Computed values

compound, functional, E − E_start [eV]
"Si: the Si(001) surface with 1 B and 1 C added, structure ea79cd", r²SCAN, -2.01
"SiO2: α-quartz with 1 C, 1 Na and 1 O added, in charge state +1, structure b69699", PBEsol, -0.13
"GaN: GaN with 1 Mg and 1 Zn added, and 2 Ga and 1 N removed, structure 3d5b92", PBEsol, -0.94
"Ge: germanium with 1 O, 2 P and 1 H added, and 2 Ge removed, in charge state +1, structure be936c", PBEsol, 0.36
"Al2O3: α-Al2O3 with 1 C and 2 H added, structure e973c4", PBEsol, -1.08
"Cu: the Cu(111) surface with 3 O added, structure f1dcc8", PBEsol, -3.02
"HfO2: polar orthorhombic HfO2 with 1 N, 1 Zr and 3 H added, and 1 Hf and 1 O removed, in charge state +2, structure f77e54", PBEsol, 0.03
"SiC: 4H-SiC with 2 Cl and 1 H added, in charge state +2, structure 1b904c", PBEsol, -0.90
"WS2: monolayer WS2 with 3 S removed, structure bf3dd2", PBEsol, -0.47
"In2O3: In2O3 with 1 N and 2 Sn added, and 2 In removed, in charge state +1, structure 96e67a", PBEsol, -0.34
"ZrO2: monoclinic ZrO2 with 1 Nb added, and 1 O and 1 Zr removed, in charge state +1, structure 46653a", PBEsol, -0.51
"AlN: AlN with 1 Ge added, and 1 Al and 2 N removed, in charge state −1, structure 0c6dc0", PBEsol, -1.64
"MoS2: monolayer MoS2 with 2 O and 1 H added, and 1 Mo removed, structure 45b812", PBEsol, -3.53